| Formula | Method | Remark | Result |
|---|---|---|---|
| VN(100) [Fm-3m]/BaTiO3(100) [P4mm] junction | r2SCAN+rVV10 | this method failed a lab check: work of separation | ideal work of separation (W_sep) 2.69 J m-2 |
| Im-3m Li(111) on P6/mmm SrAg5(0001) | r2SCAN+rVV10 | - | ideal work of separation (W_sep) 1.64 J m-2; shortest interatomic distance across the interface 2.56 angstrom; work function of Li minus that of SrAg5 -1.26 eV |
| AlN(11-20) [P6_3mc]/SrCu2O2(100) [I4_1/amd] junction | r2SCAN+rVV10 | - | ideal work of separation (W_sep) 2.62 J m-2; shortest interatomic distance across the interface 1.87 angstrom; interfacial dipole energy 2.14 eV |
| CuAlO2(01-12) [R-3m]/Zn2SnO4(010) [Imma] [spinel (110)] junction | r2SCAN+rVV10 | - | ideal work of separation (W_sep) 1.38 J m-2; shortest interatomic distance across the interface 1.85 angstrom; interfacial dipole energy -0.132 eV |
| Fm-3m TiN(100) on P63/mmc Cr2AlC(0001), fit 2 | r2SCAN+rVV10 | - | ideal work of separation (W_sep) 2.86 J m-2; shortest interatomic distance across the interface 2.05 angstrom; work function of TiN minus that of Cr2AlC -1.93 eV |
| LaAlO3(0001) [R-3c]/LiCoO2(0001) [R-3m] junction | r2SCAN+rVV10 | - | ideal work of separation (W_sep) 1.43 J m-2; shortest interatomic distance across the interface 1.84 angstrom; interfacial dipole energy 1.64 eV |
| Pnma GdAlO3(100) on P4/nmm LaOF(100) | r2SCAN+rVV10 | - | ideal work of separation (W_sep) 1.11 J m-2; shortest interatomic distance across the interface 2.18 angstrom; interfacial dipole energy 0.858 eV |
| Im-3m Li(100) on P63mc Ru7B3(10-10) | r2SCAN+rVV10 | - | ideal work of separation (W_sep) 2.98 J m-2; shortest interatomic distance across the interface 2.22 angstrom; work function of Li minus that of Ru7B3 -1.73 eV |
| TaN(10-10) [P-6m2]/ZrO2(110) [P2_1/c] junction | r2SCAN+rVV10 | this method failed a lab check: work of separation | ideal work of separation (W_sep) 1.21 J m-2 |
| Fd-3m MgAl2O4(110) on P-4m2 AlGaAs2(100) [zincblende (110)], fit 2 | r2SCAN+rVV10 | - | ideal work of separation (W_sep) 1.60 J m-2; shortest interatomic distance across the interface 1.80 angstrom; interfacial dipole energy -1.51 eV |
| Ta(110)–HfO2(100) (polar orthorhombic hafnia structure) interface | r2SCAN+rVV10 | this method failed a lab check: a work of adhesion's change between two substrates | separation work 2.56 J m-2; effective work of adhesion min(W_sep, 2γ_metal) 2.56 J m-2; contact angle 95.9 deg |
| LiBr(100) [Fm-3m]/RuAl2(111) [Fddd] junction, lattice match 2 | r2SCAN+rVV10 | - | ideal work of separation (W_sep) 0.473 J m-2; shortest interatomic distance across the interface 2.52 angstrom; interfacial dipole energy -0.830 eV |
| HfC(100) [Fm-3m]/Ru(0001) [P6_3/mmc] junction | r2SCAN+rVV10 | - | ideal work of separation (W_sep) 3.37 J m-2; shortest interatomic distance across the interface 2.15 angstrom; work function of HfC minus that of Ru -0.958 eV |
| Pm-3m BaMoO3(100) on Fm-3m Au(110), fit 4 | r2SCAN+rVV10 | - | ideal work of separation (W_sep) 1.40 J m-2; shortest interatomic distance across the interface 3.28 angstrom; work function of BaMoO3 minus that of Au -3.42 eV |
| NaCl(100) [Fm-3m]/AlInN2(100) [Pmc2_1] [wurtzite (11-20)] junction | r2SCAN+rVV10 | - | ideal work of separation (W_sep) 1.12 J m-2; shortest interatomic distance across the interface 2.29 angstrom; interfacial dipole energy -2.40 eV |
| NaCl(100) [Fm-3m]/MgAs4(101) [P4_12_12] junction | r2SCAN+rVV10 | - | ideal work of separation (W_sep) 0.344 J m-2; shortest interatomic distance across the interface 2.49 angstrom; interfacial dipole energy -1.03 eV |